2H-WTe2, tellurium-site antimony (Sb_Te), 1 in 16 / rev-vdW-DF2 / unit-cell parameter a 3.548 Å / lattice constant c 13.84 Å / ΔV/V (per-atom volumes) -1.267 %
Sc6GaN7 in Immm / PBEsol / unit-cell parameter a 3.142 Å / unit-cell parameter b 4.467 Å / lattice constant c 21.89 Å
ZnSnSb2 in Fdd2 / r2SCAN / unit-cell parameter a 8.930 Å / unit-cell parameter b 8.939 Å / lattice constant c 12.66 Å / ρ 5.623 g/cm³ / ⟨d_NN⟩ 2.693 Å / average distance from Sb to its 4 nearest neighbors 2.740 Å [measured: ZnSnSb2 (phase not stated): density 5.67 g/cm³ (298 K, X-ray)]
WMo3S7Te in P3m1 / PBE+D3(BJ) / unit-cell parameter a 3.190 Å / lattice constant c 24.62 Å
VMoN2 in P-3m1 / PBEsol / unit-cell parameter a 2.782 Å / lattice constant c 5.443 Å
AuAgSn2 in P-3m1 / LDA / unit-cell parameter a 4.292 Å / lattice constant c 5.486 Å / ρ 10.29 g/cm³ / ⟨d_NN⟩ 2.775 Å / shortest interatomic contact 2.743 Å
YNi2B2C in I4/mmm / PBEsol / unit-cell parameter a 3.502 Å / lattice constant c 10.32 Å [measured: a = 3.533 Å (298 K)]
Si3CSn2 in Imm2 / PBEsol / unit-cell parameter a 3.916 Å / unit-cell parameter b 3.764 Å / lattice constant c 16.60 Å / ρ 4.528 g/cm³ / ⟨d_NN⟩ 2.301 Å / average distance from C to its 4 nearest neighbors 2.183 Å
MoNbS4 in P-6m2 / PBE+D3(BJ) / unit-cell parameter a 3.226 Å / lattice constant c 11.97 Å
TiSe2, 2D form / PBE / unit-cell parameter a 3.537 Å / thickness between the outermost atoms 3.104 Å
WN in P63mc / LDA / unit-cell parameter a 2.870 Å / ρ 14.56 g/cm³ [measured: WN (phase not stated): density 15940 kg/m³]
NbWS2Se2 in P3m1, tungsten-site tantalum (Ta_W), 1 in 4 / PBE+D3(BJ) / unit-cell parameter a 3.309 Å / lattice constant c 12.30 Å / average of the 6 shortest interatomic distances from the doping site 2.517 Å / ΔV/V (per-atom volumes) 1.129 %